DFT results

We ran harmonic transition-state theory on r2SCAN+rVV10//rev-vdW-DF2 on HCOOH(ads) → HCOO(ads) + H(ads) on Mo(110) at a Cl precoverage of 8.9 nm⁻² (cell cross-section 1.12 nm^2) (remark: the same calculation in rev-vdW-DF2 missed its lab check on clean surfaces' barriers; the layer rearranges into a higher form than its reference, and a lower one may exist; any barrier to entering the layer is left out) and found that its base-10 logarithm of the reaction probability per incident gas molecule at 300 °C, if not blocked by the layer is -3.9.
When an Sc_Al–Sc_Al complex at the 180° (21$\bar{3}$0) DW in wurtzite-phase AlN (IDB*-type boundary kinked every 2½ cells, advancing by displacement of its kinks, defect in the 0 charge state occupying (0.333, 0.667, 0) and (-0.667, -0.333, 0) of the non-polar parent structure's cell, 123 Å² of wall per defect) is calculated with r2SCAN+rVV10 (remark: not checked against measurements), the ΔE$_{barrier}$ for the DW to pass the defect, overall, easier direction is 1.598 eV, the overall energy barrier for the domain wall to pass the defect, harder direction is 1.614 eV and the domain-wall motion barrier without the defect, for the same wall area is 1.518 eV.